Formula & Symmetry & Case & Method & Remark & Result \\
\hline
(110)-oriented Si with a HfO$_{2}$/SiO$_{2}$ stack on top & - & Si dangling bond (backed by three Si, a centre of the Pb family) with added H near the interface, 0.6 Å into the Si from interface 4, the lower (110) face of Si against SiO2 & HISS & one site in one model; a lower structure may be missing; the same calculation in HSE06 missed its lab check & ΔE$_{rxn}$ for passivation (ref. molecular H$_{2}$, E$_{F}$ at Si midgap, neg. = exothermic) -1.22 eV \\
diamond cubic Si & Fd-3m & Ga on Si's site next to interstitial Ni, charge 0, spin 1/2, about Cs symmetry, nucleus: Si with 4 Si at 2.34 to 2.46 Å and 1 Ni at 2.36 Å, 2.36 Å from the atom with the most spin, mean of 2 alike & DD-PBE0 on HSE06 geometries & the isotropic part lacks core polarization & ²⁹Si isotropic hyperfine coupling constant 10.5 MHz; axial spin-dipolar term b of the ²⁹Si A-tensor (A∥ = a$_{iso}$ + 2b) 1.08 MHz \\
monoclinic HfO2 & P21/c & Sn on Hf's site next to W on Hf's site, in its lowest form at each charge & DD-r2SCAN & its two charges lie on unlike sites or axes; not checked against measurements & (0/+) charge transition level above the VBM 3.86 eV; pressure coefficient of the (+1/0) charge transition level with respect to the valence band edge 12 meV/GPa; linear pressure coefficient of E$_{CBM}$ − ε(+1/0) -4 meV/GPa \\
amorphous 5:1:6 indium-gallium-zinc oxide & - & Zn atom (bonded to 4 O; 2.24 Å from the defect) at an O vacancy (charge +2; the missing O was bonded to 1 In, 1 Ga and 2 Zn; nearest metals Zn at 1.9 Å, Zn at 2.2 Å, Ga at 2.4 Å, In at 2.6 Å and Zn at 3.1 Å) & HSE06 on r2SCAN geometries & such values missed their lab check; a learned potential made the glass & C_Q(⁶⁷Zn) 44.4 MHz \\
(CH$_{3}$)$_{3}$CNH$_{2}$ adsorbed on Mo(110) already carrying 2.7 CH$_{2}$CHCH$_{2}$ adsorbates per square nanometre & - & 1.12 nm² cell & rev-vdW-DF2 & - & adsorbate net charge from Bader charge analysis -0.01 e; ΔWF on adsorption -0.63 eV; highest-frequency harmonic mode of the adsorbate 3365 cm⁻¹ \\
amorphous 1:3:6 indium-gallium-zinc oxide & - & Zn atom (neighbours O at 1.83 and 1.87 Å; nearest metal Ga at 2.62 Å; 2.04 Å from the defect) at an O vacancy holding one H (charge 0; as H on metal; the missing O was bonded to 2 Ga and 2 Zn; nearest metals Zn at 2.0 Å, Zn at 2.1 Å, Ga at 2.1 Å, Ga at 2.3 Å and Zn at 3.1 Å) & HSE06 on r2SCAN geometries & a learned potential made the glass; this form is never the stable one in HSE06 & integrated s spin density within the atom's PAW sphere 0.042 electrons; p-projected spin density integrated over the atomic PAW sphere 0.064 electrons; local d spin magnetization in the PAW sphere 0.023 electrons \\
MoN & Pnma & chromium diffusion via vacancies, on Mo's site, paired with a vacancy of Mo, axes b < c < a & optB86b-vdW on r2SCAN geometries & not checked against measurements; the perfect host can distort, which makes this less sure & solute–vacancy binding energy (positive = attractive) 0.00 eV \\
surface step Ti(CH$_{3}$)Cl$_{3}$* → TiCl$_{3}$* + CH$_{3}$* on Si-terminated C54-TiSi$_{2}$(111) with a preadsorbed I coverage of 5.9 nm⁻² & - & 1.36 nm² cell & harmonic transition-state theory on optB88-vdW//rev-vdW-DF2 & the same calculation in rev-vdW-DF2 missed its lab check on clean surfaces' barriers; an adsorbed state may be short-lived; the layer has a lower arrangement that the search missed; only an estimate, as no saddle converged; may be too fast, as any rise to the separated fragments isn't counted & log10 k$_{f}$(200 °C) in s⁻¹ 5.5; log10 k$_{f}$(300 °C) in s⁻¹ 6.5; log10 k$_{f}$(400 °C) in s⁻¹ 7.2 \\
4H-SiC & - & pair made of a missing carbon atom and a substitutional fluorine impurity at the carbon site, on the quasi-cubic site of C and the quasi-cubic site of C, net spin 0 μB at charge +3 and 1 μB at charge +2, in a metastable form at charge +3 & HISS & - & offset ΔQ of the potential energy curve minima for charge states +3 and +2 1.60 amu^½ Å; ΔR$_{max}$ between charge states +3 and +2 0.20 Å \\
second intermediate along the reaction coordinate for Sc–N cleavage by HF$_{2}$⁻ in water (ScN modeled as a Sc(OH)F(H$_{2}$O)-NHSc(OH)$_{2}$(H$_{2}$O) cluster) & - & 3 further explicit waters, etchant at 1 mol/L, a path on which the metal first binds the new group; at this point: with the bond whole and a new group other than water on the metal & ωB97M-V/SMD//B3LYP-D4 & - & bond order (Wiberg) of the Sc–N linkage to the departing fragment 0.38; intrinsic atomic orbital (IAO) charge on the Sc center 1.41 e; intrinsic atomic orbital (IAO) charge of the departing nitrogen -1.04 e \\
ScF$_{3}$(s) & Pm-3m & etch reaction ScF3(s) + 2 NH3(g) → ScF(NH2)2(g) + 2 HF(g) & HSE06-D3(BJ)//r2SCAN+rVV10 & only r2SCAN+rVV10 has a lab check's verdict & net reaction energy per atom removed 6.25 eV \\
Cu & Fm-3m & randomly distributed substitutional Ru on Cu sites, 5.8 per 100 lattice sites & DFT-PBEsol & - & typical d$_{NN}$(Ru–Ru) 3.20 Å; typical nearest-neighbor distance from Ru to Cu 2.54 Å; typical d$_{NN}$(Cu–Cu) 2.51 Å \\
HfZrO4 & Pc & Al on Zr's site next to Ta on Hf's site, polar orthorhombic phase, Hf and Zr in alternate (001) planes, charge +1, spin 1/2, about C1 symmetry, nucleus: Zr with 7 O at 2.04 to 2.30 Å, 3.67 Å from the atom with the most spin & PBEsol on HSE06 geometries & hardly checked against measurements for such a metal; a lower, rearranged state exists; the isotropic part lacks core polarization & anisotropic component (A∥ − A$_{iso}$)/2 of the ⁹¹Zr hyperfine tensor 0.18 MHz \\
formation of [Ge(C$_{2}$O$_{4}$)$_{3}$]²⁻ and 2 H$_{2}$O from [Ge(C$_{2}$O$_{4}$)$_{2}$(OH)$_{2}$]²⁻ and C$_{2}$H$_{2}$O$_{4}$ in aqueous solution & - & ligand, in any protonation state: oxalate & ωB97M-V/SMD//B3LYP-D4 with 12 explicit outer waters & not checked against measurements, and ωB97M-V/SMD's mean absolute error on binding constants is 2.5 log units & logarithm of the equilibrium constant (log_10 K) at 25 °C 1.8; standard reaction free energy ΔG° at 25 °C -10.3 kJ mol⁻¹ \\
bare TiN(100) & - & band of the rock of CH3 bonded to Si (the highest in wavenumber of 3 such; 3 modes per cell) at the reacting site after the step SiMe3Cl → SiMe3* + Cl*, 1.2 nm² cell & rev-vdW-DF2 & not checked against measurements; the product may have lower forms & out-of-plane IR intensity per cell 60 km/mol \\
elementary step MoBr$_{4}$* → MoBr$_{3}$* + Br* on the Si termination of Mo$_{3}$Si(110) at 5.9 nm⁻² I precoverage & - & 1.35 nm² cell & optB88-vdW//rev-vdW-DF2 & the same calculation in rev-vdW-DF2 missed its lab check on clean surfaces' barriers; an adsorbed state may be short-lived & activation barrier relative to the adsorbed reactant 0.57 eV \\